Simulation summary

## SiO2-capped Si0.75Ge0.25(001) pseudomorphically strained to silicon, O vacancy (charge 0; 2.2 Å into the amorphous SiO2 from the interface; nearest its centre are Si at 1.3 Å, Si at 1.4 Å and O at 2.3 Å) in a stack
PBEsol on HSE06 geometries results
remark: atoms' shifts narrowly missed their lab check; one small model of the interface; the alloy is an ordered stand-in
initial-state O 1s binding energy shift due to the defect, for a single atom 3.3 Å from the defect centre: 0.04 eV
initial-state O 1s binding energy shift due to the defect, for a single atom 3.5 Å from the defect centre: 0.04 eV
initial-state contribution to the defect-induced Si 2p binding-energy shift ΔEB, averaged over 2 atoms at a distance of 3.7 Å from the defect center: 0.03 eV
initial-state O 1s binding energy shift due to the defect, for a single atom 3.8 Å from the defect centre: -0.01 eV
initial-state Si 2p core-level shift (CLS) in binding energy due to the defect for a single atom at 3.9 Å from its centre (lower in value of 2 inequivalent sites there): 0.01 eV
initial-state ΔBE(Si 2p) due to the defect (single atom, higher ΔBE of 2 site types 3.9 Å from defect center): 0.16 eV

## monoclinic HfO2(001) film on an amorphous SiO2 substrate, O vacancy (charge +2; 0.8 Å into the monoclinic HfO2 from the interface; nearest its centre are Hf at 2.1 Å, O at 2.3 Å and Hf at 2.4 Å) in a stack
PBEsol on HSE06 geometries results
remark: atoms' shifts narrowly missed their lab check; one small model of the interface
initial-state O 1s core-level shift (CLS) in binding energy due to the defect for a single atom at 3.6 Å from its centre (lower in value of 2 inequivalent sites there): 0.45 eV
initial-state ΔBE(O 1s) due to the defect (single atom, higher ΔBE of 2 site types 3.6 Å from defect center): 0.59 eV
initial-state Si 2p core-level shift (CLS) in binding energy due to the defect for a single atom at 3.7 Å from its centre (lower in value of 2 inequivalent sites there): 0.66 eV
initial-state ΔBE(Si 2p) due to the defect (single atom, higher ΔBE of 2 site types 3.7 Å from defect center): 0.72 eV
initial-state Hf 4f binding energy shift due to the defect, for a single atom 3.8 Å from the defect centre: 0.57 eV

## Al2O3 on (0001) GaN, interstitial H (charge -1; 4.2 Å into the amorphous Al2O3 from the interface at the Ga face (0001) of GaN; nearest its centre are H at 0.0 Å, Al at 1.6 Å and Al at 2.1 Å) in a stack
PBEsol on HSE06 geometries results
remark: atoms' shifts narrowly missed their lab check; one small model of the interface; the glass has partly ordered
initial-state O 1s binding energy shift due to the defect, for a single atom 2.6 Å from the defect centre: -0.44 eV
initial-state O 1s binding energy shift due to the defect, for a single atom 2.7 Å from the defect centre: -0.51 eV
initial-state Al 2p binding energy shift due to the defect, for a single atom 2.8 Å from the defect centre: -0.34 eV
initial-state O 1s binding energy shift due to the defect, for a single atom 2.9 Å from the defect centre: -0.15 eV
initial-state Al 2p binding energy shift due to the defect, for a single atom 2.9 Å from the defect centre: -0.49 eV
initial-state Al 2p binding energy shift due to the defect, for a single atom 3.0 Å from the defect centre: -0.07 eV

## SiO2-capped Si0.5Ge0.5(001) pseudomorphically strained to silicon, interstitial H (charge +1; 0.4 Å into the amorphous SiO2 from the interface; nearest its centre are H at 0.0 Å, Si at 1.5 Å and O at 2.4 Å) in a stack
PBEsol on HSE06 geometries results
remark: atoms' shifts narrowly missed their lab check; one small model of the interface; the alloy is an ordered stand-in; includes a wider rearrangement of the stack
initial-state O 1s binding energy shift due to the defect, for a single atom 3.7 Å from the defect centre: 0.22 eV

## ZrO2/SiO2 bilayer on (001) silicon, O vacancy (charge 0; 2.2 Å into the amorphous SiO2 from the Si/SiO2 interface at the channel's upper face; nearest its centre are Si at 1.2 Å, Si at 1.4 Å and O at 2.2 Å) in a stack
PBEsol on HSE06 geometries results
remark: atoms' shifts narrowly missed their lab check; one small model of the interface
initial-state O 1s binding energy shift due to the defect, for a single atom 3.9 Å from the defect centre: 0.00 eV

## Al2O3/Si(001) stack, O vacancy (charge +2; 4.3 Å into the amorphous Al2O3 from the interface; nearest its centre are O at 1.4 Å, Al at 1.9 Å and Al at 2.0 Å) in a stack
PBEsol on HSE06 geometries results
remark: atoms' shifts narrowly missed their lab check; one small model of the interface; includes a wider rearrangement of the stack; an unsure alignment
initial-state O 1s binding energy shift due to the defect, for a single atom 1.4 Å from the defect centre: 0.85 eV
initial-state Al 2p binding energy shift due to the defect, for a single atom 1.9 Å from the defect centre: 0.82 eV
initial-state Al 2p binding energy shift due to the defect, for a single atom 2.0 Å from the defect centre: 0.20 eV
initial-state O 1s binding energy shift due to the defect, for a single atom 2.3 Å from the defect centre: 0.74 eV
initial-state O 1s binding energy shift due to the defect, for a single atom 2.4 Å from the defect centre: 0.60 eV
initial-state O 1s binding energy shift due to the defect, for a single atom 2.6 Å from the defect centre: 0.63 eV

## m-HfO2(010) sandwiched by W(110) electrodes, Si on Hf's site (2.8 Å into the monoclinic HfO2(010) from the electrode's outer plane; nearest its centre are Si at 0.0 Å, O at 1.7 Å and O at 1.8 Å) in a stack
PBEsol on r²SCAN geometries results
remark: atoms' shifts narrowly missed their lab check; one small model of the interface; includes a wider rearrangement of the stack; atoms move off their sites
initial-state O 1s binding energy shift due to the defect, for a single atom 1.7 Å from the defect centre: 0.19 eV
initial-state O 1s binding energy shift due to the defect, for a single atom 1.8 Å from the defect centre: 0.27 eV
initial-state O 1s core-level shift (CLS) in binding energy due to the defect for a single atom at 1.9 Å from its centre (lower in value of 2 inequivalent sites there): 0.06 eV
initial-state ΔBE(O 1s) due to the defect (single atom, higher ΔBE of 2 site types 1.9 Å from defect center): 0.94 eV
initial-state W 4f binding energy shift due to the defect, for a single atom 2.7 Å from the defect centre: 0.34 eV
initial-state Hf 4f binding energy shift due to the defect, for a single atom 3.2 Å from the defect centre: 0.09 eV

## all-amorphous Al2O3-on-InGaZn4O7 stack, interstitial O (charge -2; 0.3 Å into the amorphous Al2O3 from the interface; nearest its centre are O at 0.0 Å, Al at 1.8 Å and Al at 1.8 Å) in a stack
PBEsol on HSE06 geometries results
remark: atoms' shifts narrowly missed their lab check; one small model of the interface; includes a wider rearrangement of the stack; atoms move off their sites
initial-state ΔBE(O 1s) due to the defect (single atom, higher ΔBE of 2 site types 3.1 Å from defect center): -0.21 eV
initial-state O 1s binding energy shift due to the defect, for a single atom 3.2 Å from the defect centre: -0.60 eV
initial-state Al 2p binding energy shift due to the defect, for a single atom 3.4 Å from the defect centre: -0.86 eV
initial-state Zn 2p binding energy shift due to the defect, for a single atom 3.4 Å from the defect centre: -0.13 eV